Compound	System	Theory	Remark	Passivation reaction energy (negative if exothermic) exchanging atoms with black P and Si (Fermi level at mid-gap of Si) [eV]
a Si dangling bond (backed by three Si) with P in place of the Si near the interface of HfO2 on Si(001)	0.7 Å into the Si from interface 2, the lower (001) face of Si against HfO2	r²SCAN	one site in one model; not checked against measurements	-1.05
a Si dangling bond (backed by three O) with P in place of the Si near the interface of nitrided SiO2 on Si(001)	5.9 Å into the amorphous SiO2 from interface 1	HISS	one site in one model; not checked against measurements	0.98